rev-vdW-DF2 run on dissociation of SiH2Cl2* into SiHCl2* and H* on the Si-terminated (112) surface of tetragonal WSi2 precovered with 14.5 Si/nm², in-plane cell area 1.24 nm² (remark: not checked against measurements; the surface itself rearranges; the layer rearranges into a lower form than its reference; an adsorbed state may be short-lived; the search may have missed a lower arrangement of the layer) finished: reaction energy for separately adsorbed reactants and products = -1.19 eV
r²SCAN run on zinc-blende Si0.5Ge0.5, Sn–vacancy defect pair (Sn_Ge–v_Si), ordered alloy, lowest-energy configuration for each charge state (remark: not checked against measurements) finished: relaxation volume in charge state -1 with the Fermi level at the valence band maximum = -11.4 Å3, relaxation volume in charge state -1 with the Fermi level at the conduction band minimum = -8.6 Å3, minimum dE_f/dε over defect orientations for biaxial tensile strain in the (001) plane, q = -1, EF at the VBM = 46 meV/%, largest (most positive) strain derivative of the formation energy among defect orientations, (001) biaxial tension, charge state -1, Fermi level at the valence band maximum = 95 meV/%, strain sensitivity of the defect formation energy under [110] uniaxial tensile stress, signed minimum over orientations (q = -1, Fermi level at VBM) = -58 meV/%, max. dE_f/dε over orientations (uniaxial stress ∥ [110], tensile ε > 0, q = -1, EF = E_VBM) = 104 meV/%
rev-vdW-DF2 run on hydroxylated α-cristobalite SiO2(101) (single silanols, 4.9 OH/nm²), band of the antisymmetric Mo-Cl stretch of Cl bonded to Mo (one mode per cell) at the reacting site before the step O-MoCl4* + BEt3 → O-MoEtCl3* + BEt2Cl (earlier: MoCl5 binds at O-H and loses Cl as HCl), in-plane cell area of 1.6 nm² (remark: such values missed their lab check in r2SCAN+rVV10; less sure, as it couples to atoms that were held) finished: vibrational frequency in the harmonic approximation = 420 cm⁻¹
r²SCAN ΔSCF on r²SCAN+rVV10 geometries run on monoclinic HfO2(001) after fluorination, with 7.6 F atoms/nm² in bridge sites, surface Hf atom (bonded to 4 O and 2 F, and to O of the adsorbate; 1.0 Å below the adsorbate-free surface's top heavy atom) beside intact adsorbed EtOH, surface coverage 0.95 nm⁻² (remark: its lab check passed, but had no case like this; one of several forms of this termination; the surface is metastable, as it has a lower form; its calibration, in a metal, may not carry over; less sure for a transition metal in a compound) finished: Hf 4f7/2 binding energy (referenced to the vacuum level of the adsorbate-free surface, calibrated to one measured line) = 22.69 eV